Al0.5In0.5As/In0.5Al0.5As0.875Sb0.125 heterojunction, pseudomorphic on InP(001) | HSE06 + SOC | conduction band discontinuity ΔE_c (positive if higher in In0.5Al0.5As0.875Sb0.125) -0.00907 eV | valence band discontinuity ΔE_v (positive if higher in Al0.5In0.5As) -0.215 eV | computed band gap of Al0.5In0.5As 1.43 eV | computed band gap of In0.5Al0.5As0.875Sb0.125 1.21 eV
P-3m1 NiTe2(0001) on P42/mnm MoO2(101) | r2SCAN+rVV10 | separation work 0.941 J/m2 | shortest nearest-neighbor distance across the interface 2.78 Å